{"formula": "tetragonal Ti4VGa5", "sg": "P4/mmm, no. 123", "case": "(110) face, film thickness 7.7 Å", "xc": "HSE06", "average DOS within approximately ±0.2 eV of the Fermi level [states/eV per atom]": 0.675}
{"formula": "tetragonal YNiP2", "sg": "I-4m2, no. 119", "case": "(100) face, film thickness 3.8 Å", "xc": "HSE06", "average DOS within approximately ±0.2 eV of the Fermi level [states/eV per atom]": 0.297}
{"formula": "Mg4IrCu2", "sg": "R-3m", "case": "(0001) surface, 14.1 Å film", "xc": "r2SCAN", "average DOS within approximately ±0.2 eV of the Fermi level [states/eV per atom]": 0.538}
{"formula": "hexagonal TaFeB4", "sg": "P6/mmm, no. 191", "case": "(11-20) face, film thickness 9.3 Å", "xc": "r2SCAN", "remark": "doubtful: the cells may be in different spin or electronic states, so their differences needn't come from the stated change", "average DOS within approximately ±0.2 eV of the Fermi level [states/eV per atom]": 0.463}
{"formula": "orthorhombic SrNiAs2", "sg": "Cmcm, no. 63", "xc": "PBEsol", "remark": "doubtful", "average DOS within approximately ±0.2 eV of the Fermi level [states/eV per atom]": 0.321}
{"formula": "tetragonal CaCo2As2", "sg": "P4/nmm, no. 129", "case": "(100) face, film thickness 8.1 Å", "xc": "r2SCAN", "average DOS within approximately ±0.2 eV of the Fermi level [states/eV per atom]": 0.613, "spin polarization P close to the Fermi level [%]": -25.89, "highest spin magnetic moment among all atomic sites [μ_B]": 1.215}
{"formula": "Pt3Si", "sg": "C2/m", "case": "(010) surface, 7.8 Å film", "xc": "r2SCAN", "average DOS within approximately ±0.2 eV of the Fermi level [states/eV per atom]": 0.527}
{"formula": "CoPt3Cu2", "sg": "Pmm2", "xc": "PBEsol", "average DOS within approximately ±0.2 eV of the Fermi level [states/eV per atom]": 1.056, "spin polarization P close to the Fermi level [%]": -32.26, "shear modulus (VRH average) [GPa]": 71.56, "Hill Young's modulus EH [GPa]": 194.2, "highest spin magnetic moment among all atomic sites [μ_B]": 1.825, "Voigt-Reuss-Hill Poisson ratio ν_VRH": 0.357}